{"formula": "Pb3SnSSe3", "sg": "No. 38", "case": "neutral S-on-Sn antisite, 32-atom cell", "xc": "DFT (PBEsol)", "calculated gap between filled and empty levels [eV]": 0.000}
{"formula": "CaLaCo4P4", "sg": "No. 123", "case": "neutral B in an interstitial position, 40-atom cell", "xc": "r2SCAN+rVV10", "density of states within about 0.4 eV of the Fermi level [states/eV per atom]": 0.490, "spin polarisation near the Fermi level [%]": 12.35, "net spin moment of the cell [μB]": 11.46, "largest spin moment on one atom [μB]": 0.758}
{"formula": "Ti8C4O3", "sg": "No. 12", "xc": "DFT (LDA)", "density of states within about 0.4 eV of the Fermi level [states/eV per atom]": 0.425}
{"formula": "Fe3Co5", "sg": "No. 99", "case": "Ni-for-Co substitution (site 1 of 5), 1 in 20", "xc": "r2SCAN+rVV10", "density of states within about 0.4 eV of the Fermi level [states/eV per atom]": 0.671, "spin polarisation near the Fermi level [%]": -60.29, "net spin moment of the cell [μB]": 70.83, "largest spin moment on one atom [μB]": 3.032}
{"formula": "CaInO2Cl", "sg": "No. 12", "case": "neutral O vacancy (next to 1 Ca and 3 In), 30-atom cell, from the pure elements", "xc": "DFT (r2SCAN)", "formation energy [eV]": 4.37}
{"formula": "Ba2HfSe4", "sg": "No. 11", "xc": "MACE-MPA-0 (machine-learned potential)", "formation energy [eV/atom]": -1.73}
{"formula": "La2Au4GaSi3", "sg": "No. 115", "case": "neutral La vacancy, 30-atom cell, from the pure elements", "xc": "DFT (PBEsol)", "formation energy [eV]": 4.54}
{"formula": "CsNaCd2Sb2(11-20) surface", "sg": "No. 164", "case": "4.8 Å film", "xc": "DFT (LDA)", "remark": "doubtful: it includes the strain energy of another functional's geometry", "surface energy [J/m2]": 0.42}
{"formula": "BaLaZn4", "sg": "No. 191", "xc": "DFT (PBEsol)", "elastic constant C33 [GPa]": 55.25, "elastic constant C44 [GPa]": 6.46, "Poisson's ratio (Hill average)": 0.357}
{"formula": "Ta2CN(11-20) surface", "sg": "No. 187", "case": "4.5 Å film", "xc": "DFT (r2SCAN)", "density of states within about 0.2 eV of the Fermi level [states/eV per atom]": 0.681}
{"formula": "MgAu6", "sg": "No. 123", "xc": "DFT (PBEsol)", "density of states within about 0.4 eV of the Fermi level [states/eV per atom]": 0.281}
{"formula": "RhCu3Al6(11-20) surface", "sg": "No. 156", "case": "8.3 Å film", "xc": "SG4", "calculated band gap [eV]": 0.00}
{"formula": "IrPdSi2(001) surface", "sg": "No. 11", "case": "12.1 Å film", "xc": "HISS", "work function [eV]": 4.74}
{"formula": "Mn6GaGe", "sg": "No. 187", "case": "Ni-for-Mn substitution (site 2 of 2), 1 in 18", "xc": "DFT (PBEsol)", "remark": "doubtful", "lattice constant a [Å]": 5.082, "lattice constant c [Å]": 4.097, "mean distance from the doped site to its 12 nearest neighbours [Å]": 2.534, "change in volume per atom [%]": 1.288}
{"formula": "BaZrO3", "sg": "No. 140", "case": "vanadium-for-Zr substitution, 1 in 8", "xc": "r2SCAN+rVV10", "substitution energy [eV]": 3.44}
{"formula": "Cd3O2Cl2(010) surface", "sg": "No. 14", "case": "10.1 Å film", "xc": "rMGGAC", "calculated smallest direct gap [eV]": 2.156}
{"formula": "ordered Sn0.5Si0.5", "sg": "No. 4", "xc": "mBEEF", "remark": "doubtful: it includes the strain energy of another functional's geometry", "formation energy [eV/atom]": 0.34}
{"formula": "Mn2CoZn(110) surface", "sg": "No. 99", "case": "8.0 Å film", "xc": "HISS", "calculated band gap [eV]": 0.00}
{"formula": "Ni4Zn(110) surface", "sg": "No. 87", "case": "3.9 Å film", "xc": "hybrid DFT (HSE06)", "remark": "doubtful: the cells may be in different spin or electronic states, so their differences needn't come from the stated change", "work function [eV]": 3.99}
{"formula": "CoNiCu3(11-20) surface", "sg": "No. 160", "case": "5.0 Å film", "xc": "MACE-MPA-0 (machine-learned potential)", "surface energy [J/m2]": 1.88}
{"formula": "Ba3Al2Sn2", "case": "thin film exposing the (100) face, about 11 Å thick, with Ga for the outermost Al", "xc": "hybrid DFT (HSE06)", "calculated band gap [eV]": 0.00}
{"formula": "Co2P2O7", "sg": "No. 14", "case": "neutral O vacancy (site 4 of 4), 44-atom cell", "xc": "AM05", "remark": "not the ground state; doubtful", "calculated widest gap near the Fermi level [eV]": 0.516}
{"formula": "SrCaSe3S", "sg": "Aem2", "xc": "DFT (r2SCAN)", "transverse speed of sound in a polycrystal [km/s]": 2.598, "elastic Debye temperature [K]": 292.6}
{"formula": "NbV5W4(110) surface", "sg": "No. 123", "case": "8.6 Å film", "xc": "DFT (r2SCAN)", "work function [eV]": 4.79}